| formula | space group | case | functional | remark | result |
|---|---|---|---|---|---|
| W7Nb | P-4m2 | +1.6% uniaxial strain along [100], other dimensions held | DFT (PBE) | doubtful | DOS within ~0.2 eV of EF 0.453 states/eV per atom |
| Al2Pb | P-3m1 | - | PBEsol+D3(BJ) | - | DOS within ~0.2 eV of EF 0.463 states/eV per atom; average Fermi velocity 12.28 10⁵ m/s |